{"compound": "Mn4GaAl", "space_group": "Cmmm", "method": "r2SCAN+rVV10", "D(E) averaged from about 0.2 eV below to about 0.2 eV above E_F [states/eV per atom]": 0.981}
{"compound": "Au2ScBO4", "space_group": "I-4", "method": "AM05", "D(E) averaged from about 0.2 eV below to about 0.2 eV above E_F [states/eV per atom]": 0.245}
{"compound": "WRuIr2", "space_group": "I4/mmm", "method": "PBEsol", "D(E) averaged from about 0.2 eV below to about 0.2 eV above E_F [states/eV per atom]": 0.678, "mean Fermi speed [10⁵ m/s]": 4.684, "G_VRH [GPa]": 225.5, "Young's modulus (Voigt–Reuss–Hill average) [GPa]": 562.2, "elastic stiffness constant C11 [GPa]": 585.6, "elastic stiffness constant C12 [GPa]": 277.3}
{"compound": "NbAl7", "space_group": "Fm-3m", "method": "r2SCAN", "D(E) averaged from about 0.2 eV below to about 0.2 eV above E_F [states/eV per atom]": 0.548}
{"compound": "TiF3", "space_group": "Pm-3m", "method": "r2SCAN+rVV10", "D(E) averaged from about 0.2 eV below to about 0.2 eV above E_F [states/eV per atom]": 0.561, "mean Fermi speed [10⁵ m/s]": 2.547, "spin polarisation in the vicinity of the Fermi level [%]": 100, "largest on-site spin moment [μB]": 0.791}
{"compound": "B2 VRu", "space_group": "Pm-3m", "method": "MS1", "D(E) averaged from about 0.2 eV below to about 0.2 eV above E_F [states/eV per atom]": 1.528, "mean Fermi speed [10⁵ m/s]": 3.230}
{"compound": "CaRhSi3", "space_group": "I4mm", "system": "on the lattice of CaRhGe3", "method": "HSE06", "D(E) averaged from about 0.2 eV below to about 0.2 eV above E_F [states/eV per atom]": 0.317}
{"compound": "Mg2AgAu4", "space_group": "I4/mmm", "method": "TM", "D(E) averaged from about 0.2 eV below to about 0.2 eV above E_F [states/eV per atom]": 0.328}
{"compound": "WAl3", "space_group": "Pm-3m", "system": "on the lattice of TiAl3", "method": "r2SCAN+SOC", "D(E) averaged from about 0.2 eV below to about 0.2 eV above E_F [states/eV per atom]": 0.765, "mean Fermi speed [10⁵ m/s]": 3.762}
{"compound": "In2Al2N3As", "space_group": "Pm", "system": "-1% biaxial strain in the (001) plane", "method": "HSE06", "D(E) averaged from about 0.2 eV below to about 0.2 eV above E_F [states/eV per atom]": 0.086, "strain energy [meV per atom]": 2.042, "direction-averaged in-plane stress σ_ip (positive for tension) [GPa]": -2.206}
{"compound": "Ga5N2P2Sb", "space_group": "R3m", "method": "optB88-vdW", "remark": "doubtful", "D(E) averaged from about 0.2 eV below to about 0.2 eV above E_F [states/eV per atom]": 0.171}
{"compound": "BaAlGaSn2", "space_group": "I-4m2", "method": "r2SCAN", "D(E) averaged from about 0.2 eV below to about 0.2 eV above E_F [states/eV per atom]": 0.379, "direction-averaged Drude plasma frequency [eV]": 4.696, "ħω_p,ab [eV]": 4.894, "c-axis Drude plasma frequency [eV]": 4.273, "directionally averaged resistivity–mean free path product [10⁻¹⁶ Ω m²]": 18.64, "(ρλ)_ab [10⁻¹⁶ Ω m²]": 17.89}
{"compound": "SrMgAgSn2", "space_group": "I-4m2", "system": "+3% uniaxial strain along [001]", "method": "HSE06", "D(E) averaged from about 0.2 eV below to about 0.2 eV above E_F [states/eV per atom]": 0.198, "strain energy [meV per atom]": 5.980, "longitudinal stress in uniaxial tension (+) or compression (−) [GPa]": 2.338}
{"compound": "BiIn2SbTe6", "space_group": "Cm", "method": "rev-vdW-DF2", "D(E) averaged from about 0.2 eV below to about 0.2 eV above E_F [states/eV per atom]": 0.122}
{"compound": "ScGe", "space_group": "Cmcm", "method": "r2SCAN", "D(E) averaged from about 0.2 eV below to about 0.2 eV above E_F [states/eV per atom]": 0.470, "mean Fermi speed [10⁵ m/s]": 4.775}
{"compound": "MgScPtAg", "space_group": "F-43m", "method": "AM05", "D(E) averaged from about 0.2 eV below to about 0.2 eV above E_F [states/eV per atom]": 0.584, "mean Fermi speed [10⁵ m/s]": 6.063}
{"compound": "TiZn2Sb", "space_group": "P4/mmm", "method": "HSE06", "D(E) averaged from about 0.2 eV below to about 0.2 eV above E_F [states/eV per atom]": 0.473}
{"compound": "Co2PtNi", "space_group": "I4/mmm", "method": "LDA (VWN)", "D(E) averaged from about 0.2 eV below to about 0.2 eV above E_F [states/eV per atom]": 1.177, "mean Fermi speed [10⁵ m/s]": 2.940, "spin polarisation in the vicinity of the Fermi level [%]": -67.19, "largest on-site spin moment [μB]": 1.757}
{"compound": "BaCrF6", "space_group": "R-3m", "system": "-0.5% biaxial strain in the (0001) plane", "method": "r2SCAN+rVV10", "remark": "doubtful: the run may have ended in a false, metastable or unconverged electronic or spin state", "D(E) averaged from about 0.2 eV below to about 0.2 eV above E_F [states/eV per atom]": 0.626, "spin polarisation in the vicinity of the Fermi level [%]": 100}
{"compound": "HfRh2Cu", "space_group": "Fm-3m", "method": "LDA", "D(E) averaged from about 0.2 eV below to about 0.2 eV above E_F [states/eV per atom]": 0.868, "mean Fermi speed [10⁵ m/s]": 2.739}
{"compound": "Cu2Ag2Zn", "space_group": "I4/mmm", "method": "optB86b-vdW", "D(E) averaged from about 0.2 eV below to about 0.2 eV above E_F [states/eV per atom]": 0.282}
{"compound": "Ti2SiGe3", "space_group": "Cm", "method": "LDA", "D(E) averaged from about 0.2 eV below to about 0.2 eV above E_F [states/eV per atom]": 0.567}
{"compound": "Ba2ZnCd", "space_group": "P4/mmm", "system": "on the lattice of Ba2ZnIn", "method": "PBEsol", "D(E) averaged from about 0.2 eV below to about 0.2 eV above E_F [states/eV per atom]": 0.735, "mean Fermi speed [10⁵ m/s]": 5.559, "direction-averaged Drude plasma frequency [eV]": 4.672, "ħω_p,ab [eV]": 4.652, "c-axis Drude plasma frequency [eV]": 4.711, "directionally averaged resistivity–mean free path product [10⁻¹⁶ Ω m²]": 14.86}
{"compound": "ZrTa2NbSi2", "space_group": "Cm", "method": "r2SCAN+SOC", "D(E) averaged from about 0.2 eV below to about 0.2 eV above E_F [states/eV per atom]": 0.580}